DFT results

- low-density a-InGaZnO₄ (ρ = 5.24 g/cm³), 10 non-hydroxyl O atoms (those within 4 Å of the defect) at interstitial H (charge -1; as a hydroxyl; nearest metals Ga at 2.4 Å, Zn at 2.5 Å, Ga at 2.6 Å, Zn at 2.6 Å and Zn at 3.0 Å): DFT-r2SCAN (remark: not checked against measurements; a learned potential made the glass; metals trap two of the electrons, and in HSE06 such forms are almost never as stable as charge +1; includes a lasting rearrangement of the glass; without the cell's charged background, about 0.2 eV higher per unit of positive charge) initial-state ⟨EB(defect) − EB(no defect)⟩ for the O 1s level of the same atoms 0.06 eV